La2Zn2N3 [C2/m] by DFT-r2SCAN → B_0 128 GPa
La2Ni7 [R-3m] by DFT-r2SCAN → B_0 131 GPa
C3H2K2O5 [P21/c] by r²SCAN+rVV10 → B_0 30 GPa
Cs2NaScSb2 [Ibam] by r²SCAN+rVV10 → B_0 20 GPa
Sr2CoGaN [P4/mmm] by DFT-r2SCAN → B_0 59 GPa
Mg3BiSb [P3m1] by r²SCAN+rVV10 → B_0 45 GPa
ordered Ba0.75Sr0.25Zn2 [P3m1] by DFT-r2SCAN → B_0 34 GPa
SrCaAg3 [Cmcm] by DFT-r2SCAN → B_0 40 GPa